Simulation summary

1. Tl6SI4 (#128), point defect V_Tl^0 (site 1 of 2), 44-site supercell: r2SCAN (remark: doubtful: the moment doesn't fit the electron count, so bands are partly filled on this k-mesh) net spin magnetic moment per cell 0.750 Bohr magnetons, highest spin magnetic moment among all atomic sites 0.224 Bohr magnetons
2. Au2ThK2Te4 (#12): r2SCAN formation enthalpy -1.02 eV per atom
3. ordered GeS0.125Se0.875 (#8), point defect Cu_i^0, relative to the pure elements, supercell of 32 atoms: LDA (remark: doubtful: it includes the strain energy of another functional's geometry) formation energy E_f 0.87 eV
4. Ge4SSe2Te (#99): PBEsol cell volume per atom 22.4 Å3/atom